At the r2SCAN + T-matrix and Boltzmann transport level, Nb substituting for C in 4H-carborundum (4H structure, niobium relaxes away from the quasi-cubic carbon site, net charge +1, 1 × 10^20 defects/cm^3, ignoring scattering by free carriers, mean over all directions) (remark: this method missed its lab check on dopants that give free carriers; the defect's scattering is probably a little low) shows a κ_lat at room temperature with boundary scattering (L = 20 nm) of 20.1 W m-1 K-1, a κ_lat at room temperature with boundary scattering (L = 100 nm) of 35.6 W m-1 K-1 and a κ_lat at room temperature with boundary scattering (L = 1000 nm) of 56.1 W m-1 K-1.

At the HSE06 (partly with r2SCAN force constants) + T-matrix and Boltzmann transport level, Sb on Ga's site in beta-Ga2O3 [C2/m] (octahedral Ga site, charge +2, no free-carrier scattering, averaged over directions) (remark: the same calculation in r2SCAN missed its lab check on dopants that give free carriers; the defect's scattering is probably a little low) shows a phonon thermal conductivity at room temperature and a defect density of 1 × 10¹⁷ cm⁻³ of 16.2 W m-1 K-1, a lattice thermal conductivity κL (300 K, 1e18 defects/cm³) of 16.2 W m-1 K-1, a lattice thermal conductivity (LTC) with 1 × 10^19 defects/cm^3 at room temperature of 16.1 W m-1 K-1, a κph (T = 300 K, N_def = 1 × 10²⁰ cm⁻³) of 14.9 W m-1 K-1 and a phonon thermal conductivity at room temperature and a defect density of 1 × 10²¹ cm⁻³ of 10.2 W m-1 K-1.

According to r2SCAN + T-matrix and Boltzmann transport, substitutional Cd in cubic diamond (carbon) (charge state +1, 3 unpaired electrons, free-carrier scattering neglected, defect concentration 1 × 10²⁰ cm⁻³) (remark: this method missed its lab check on dopants that give free carriers; leaves out scattering by the defect's spin or reorientation) has a κ_lat at room temperature with boundary scattering (L = 20 nm) of 62.2 W m-1 K-1, a κ_lat at room temperature with boundary scattering (L = 100 nm) of 169 W m-1 K-1 and a κ_lat at room temperature with boundary scattering (L = 1000 nm) of 322 W m-1 K-1.

According to r2SCAN + T-matrix and Boltzmann transport, O in an interstitial position in wurtzite aluminium nitride (q = -2, w/o free-carrier scattering, directional avg.) (remark: this method missed its lab check on dopants that give free carriers; the defect's scattering is probably a little low) has a phonon thermal conductivity at room temperature and a defect density of 1 × 10¹⁷ cm⁻³ of 343 W m-1 K-1, a lattice thermal conductivity κL (300 K, 1e18 defects/cm³) of 331 W m-1 K-1, a lattice thermal conductivity (LTC) with 1 × 10^19 defects/cm^3 at room temperature of 260 W m-1 K-1, a κph (T = 300 K, N_def = 1 × 10²⁰ cm⁻³) of 118 W m-1 K-1 and a phonon thermal conductivity at room temperature and a defect density of 1 × 10²¹ cm⁻³ of 35.9 W m-1 K-1.